Computed values

| formula | space group | system | method | remark | result |
|---|---|---|---|---|---|
| Ta2Mo | P-3m1 | - | EAM (force field) | - | shear modulus (Hill average) 86.52 GPa; Young's modulus (Hill average) 229.3 GPa; elastic constant C11 341.0 GPa; elastic constant C12 161.2 GPa; elastic constant C13 152.5 GPa; elastic constant C33 350.3 GPa |
| WC-type molybdenum mononitride | P-6m2 | (0001)-plane biaxial strain: -1.5% | PBEsol | - | lowest optical phonon at the zone centre (negative if imaginary) 519.5 cm⁻¹ |
| BaCaZr2O6 | I-42m | - | r²SCAN | - | density 5.424 g/cm³; mean distance to the nearest neighbour 2.203 Å; lattice constant a 5.769 Å; lattice constant c 8.387 Å; mean distance from the Ca site to its 8 nearest neighbours 2.676 Å |
| Pb2STe | Pm | - | PBEsol | - | density 7.716 g/cm³; mean distance to the nearest neighbour 2.881 Å; lattice constant a 4.479 Å; lattice constant b 4.360 Å; lattice constant c 6.326 Å; β of the conventional cell 90.71 ° |
| orthorhombic SrBiO2Cl | Cmcm | - | LDA | - | lowest optical phonon at the zone centre (negative if imaginary) 83.92 cm⁻¹ |
| orthorhombic Sr3Fe2O5 | Immm | - | LDA | - | magnetic moment 0.50 μB/atom |
| orthorhombic yttrium tantalate | Cmmm | - | PBEsol | doubtful | electron effective mass 0.85 m_e |
| Pb2ZrRuO6 | Pmm2 | - | LDA | - | density of states within about 0.2 eV of the Fermi level 0.429 states/eV per atom; spin polarisation near the Fermi level 10.81 %; largest spin moment on one atom 0.492 μB |